DFT results

Crystal & System & Method & Remark & Result \\
\hline
pair of neutral Fe and Os atoms in vacuum & lowest potential curve found, separated-atom asymptote set to zero & scalar-relativistic Hartree-Fock & not checked against measurements; lacks spin-orbit coupling, which matters here & interaction energy at a separation of 1.6 Å 12.23 eV; interaction energy at a separation of 1.8 Å 5.649 eV; interaction energy at a separation of 2 Å 2.190 eV \\
pair of neutral Mg and Br atoms in vacuum & lowest potential curve found, separated-atom asymptote set to zero & scalar-relativistic r2SCAN & not checked against measurements; the basis may hold a barely bound electron too tightly & interaction energy at a separation of 0.6 Å 506.9 eV \\
an isolated pair of neutral F and Na atoms & lowest electronic state found, relative to the separate atoms & scalar-relativistic Hartree-Fock & not checked against measurements & interaction energy at a separation of 0.8 Å 59.86 eV; interaction energy at a separation of 0.9 Å 43.56 eV; interaction energy at a separation of 1 Å 28.55 eV; interaction energy at a separation of 1.1 Å 18.27 eV; interaction energy at a separation of 1.2 Å 10.19 eV; interaction energy at a separation of 1.3 Å 4.720 eV \\
an isolated pair of neutral Ar and Au atoms & lowest electronic state found, relative to the separate atoms & scalar-relativistic PBE0 & not checked against measurements & interaction energy at a separation of 1.3 Å 42.01 eV; interaction energy at a separation of 1.4 Å 27.65 eV; interaction energy at a separation of 1.5 Å 18.16 eV; interaction energy at a separation of 1.6 Å 11.90 eV; interaction energy at a separation of 1.8 Å 5.132 eV; interaction energy at a separation of 2 Å 2.280 eV \\